When F on O's site next to Si on Y's site in cubic Y2O3 (Ia-3) (charge -2, C1 symmetry) is calculated with RPBE at r²SCAN's lattice (remark: the structure may be metastable in r2SCAN), the mean distance from Si to 2 O neighbours (for the defect's Si) is 1.792 Å and the mean distance from F to 2 Y neighbours (for the defect's F) is 2.202 Å.
We ran PBEsol at r²SCAN's lattice on Si replacing Al next to Ca replacing Al in alpha-Al2O3 (q = -2, point group C1) and found that its mean distance from Si to 2 O neighbours (for the defect's Si) is 1.698 Å.
We ran PBEsol at r²SCAN's lattice on Si on Hf's site next to a vacancy of O in HfZrO4 (Pc) (polar orthorhombic phase, Hf and Zr in alternate (001) planes, charge 0, at a 3-fold site of O, C1 symmetry) (remark: the structure may be metastable in r2SCAN) and found that its mean distance from Si to 2 O neighbours (for the defect's Si) is 1.721 Å.